Simulation summary

HSE06 predicts that a neutral O vacancy (site 2 of 2) in ZnC4H4O4 (C2) (52-atom cell) has an average outward displacement of the defect's nearest neighbors of -0.258 angstrom and a largest atomic shift in the host crystal of 0.630 angstrom.
r2SCAN gives neutral antisite Fe on the Pt sublattice in FeCo₂PtN (#123) (30-atom cell) an average outward displacement of the defect's nearest neighbors of -0.051 angstrom and a largest atomic shift in the host crystal of 0.074 angstrom.
r2SCAN gives a neutral vacancy on the C sublattice (next to 2 Si) in ordered Sn₀.₅Si₃.₅C (#8) (30-atom cell) (remark: doubtful: the result may have an error that comes from the set-up or the analysis) an average outward displacement of the defect's nearest neighbors of -0.021 angstrom.
r²SCAN+D3(BJ) predicts that neutral antisite S on the Te sublattice (site 2 of 2) in TeS (#19) (32-atom cell) has an average outward displacement of the defect's nearest neighbors of -0.151 angstrom and a largest atomic shift in the host crystal of 0.185 angstrom.
r2SCAN gives a neutral Y vacancy (site 2 of 3) in LaY5As6 (C2/m) (36-atom cell) an average outward displacement of the defect's nearest neighbors of 0.072 angstrom and a largest atomic shift in the host crystal of 0.080 angstrom.
r2SCAN predicts that a neutral Zn-on-Zr antisite in Zr2Zn3Al3 (Pmmm) (32-atom cell) has an average outward displacement of the defect's nearest neighbors of -0.034 angstrom and a largest atomic shift in the host crystal of 0.059 angstrom.
r2SCAN gives a neutral Ni vacancy in ScNi2Zn (P4/mmm) (32-atom cell) an average outward displacement of the defect's nearest neighbors of -0.030 angstrom and a largest atomic shift in the host crystal of 0.057 angstrom.
r2SCAN gives a neutral vacancy on the Ru sublattice (next to 4 Al, 1 Nb and 3 Ti) in Ti₂NbRu₆Al₃ (#12) (24-atom cell) an average outward displacement of the defect's nearest neighbors of -0.014 angstrom and a largest atomic shift in the host crystal of 0.057 angstrom.
PBEsol gives a neutral vacancy on the Si sublattice (site 1 of 2) in TiSi₃O₈ (#5) (24-atom cell) an average outward displacement of the defect's nearest neighbors of 0.155 angstrom and a largest atomic shift in the host crystal of 0.886 angstrom.
r2SCAN gives neutral antisite vanadium on the Pt sublattice (site 1 of 5) in TaVPt₁₄ (#123) (32-atom cell) an average outward displacement of the defect's nearest neighbors of -0.053 angstrom and a largest atomic shift in the host crystal of 0.060 angstrom.
r2SCAN gives a neutral Si vacancy (next to 1 Ge, 2 Si and 1 Sn) in Si4GeSn3 (Cmm2) (32-atom cell) an average outward displacement of the defect's nearest neighbors of -0.453 angstrom and a largest atomic shift in the host crystal of 2.042 angstrom.
PBEsol predicts that a neutral vacancy on the Pd sublattice in Ba₃Pd₄Au₄ (#121) (33-atom cell) has an average outward displacement of the defect's nearest neighbors of -0.273 angstrom and a largest atomic shift in the host crystal of 0.717 angstrom.
PBEsol gives a neutral vacancy on the Ag sublattice in AgSn₅ (#69) (24-atom cell) (remark: doubtful: the result may have an error that comes from the set-up or the analysis) an average outward displacement of the defect's nearest neighbors of -0.179 angstrom.
r²SCAN+D3(BJ) gives a neutral vacancy on the S sublattice (site 5 of 5) in Hf₂Sn₂S₅Se₃ (#156) (48-atom cell) an average outward displacement of the defect's nearest neighbors of 0.063 angstrom and a largest atomic shift in the host crystal of 0.065 angstrom.
r2SCAN gives neutral antisite Nb on the As sublattice in TiNbCAs (#164) (32-atom cell) an average outward displacement of the defect's nearest neighbors of 0.084 angstrom and a largest atomic shift in the host crystal of 0.166 angstrom.
r2SCAN gives neutral antisite Rh on the Fe sublattice in SrFeRhAs₂ (#119) (25-atom cell) an average outward displacement of the defect's nearest neighbors of 0.118 angstrom and a largest atomic shift in the host crystal of 0.129 angstrom.